First-principles data

* germanium phosphide (GeP) [R-3m]: r2SCAN+D3(BJ) crystal density 3.981 g/cm³, mean nearest-neighbor separation 2.334 Å, lattice constant a 3.619 Å, cell length c 22.86 Å, avg. NN distance at the Ge site (4 neighbors) 2.361 Å; vs experimental value: GeP (tetragonal high-pressure phase (distorted NaCl), quenched, I4mm): density 4.9 g/cm³ (X-ray density)
* Cu$_{2}$Cr$_{3}$TaS$_{8}$ [R-3m], magnetic configuration: parallel: DFT (PBEsol) DOS within ~0.4 eV of E$_{F}$ 0.313 states/eV per atom, degree of spin polarisation around E$_{F}$ 23.90 %, maximum spin magnetic moment on a single atom 2.457 μB
* HfMoW2Si4 [Pmmm]: PBEsol+DMFT largest long-lived d-shell local moment in the paramagnetic state 0.096 μB, instantaneous d-shell moment (maximum over sites) 1.713 μB, quasiparticle mass renormalization 1.030
* Y2Fe2In [Cmmm], -0.8% biaxial strain in the (010) plane: r2SCAN+rVV10 DOS within ~0.2 eV of E$_{F}$ 0.800 states/eV per atom, strain energy E$_{s}$ 1.260 meV atom⁻¹, mean in-plane normal stress in the tension-positive convention -1.243 GPa
* Sn$_{3}$GeO$_{8}$ [Pmmm], -0.5% isotropic strain within the (010) plane: DFT (PBEsol) electron effective mass m* 0.18 m₀
* Nb$_{3}$S$_{2}$Te$_{4}$ [P3m1]: vdW-DF DOS within ~0.2 eV of E$_{F}$ 1.149 states/eV per atom
* Zr$_{2}$CoRh [Cmmm]: DFT (PBEsol) ΔE$_{f}$ -0.5 eV per atom
* CaK$_{2}$Se$_{2}$ [P-3m1], +1.6% isotropic strain within the (10-10) plane: r2SCAN meta-GGA electron effective mass m* 0.28 m₀
* In$_{3}$Ga$_{4}$AlSb$_{8}$ [Pm]: TASK calculated bandgap 0.2 eV
* L12 AgCu$_{3}$, at the lattice parameters of PdCu$_{3}$: r2SCAN meta-GGA longitudinal sound velocity v$_{l}$ (polycrystalline) 5.042 km/s, shear sound speed (polycrystalline) 2.379 km/s, Debye temperature from elastic constants 344.5 K
* IrTe6Br3 [R-3c]: rev-vdW-DF2 orientationally averaged effective hole mass (harmonic average) 0.642 m₀
* Au2SnSb2 [R-3m], +3% biaxial strain in the (0001) plane: WC calculated bandgap 0.0 eV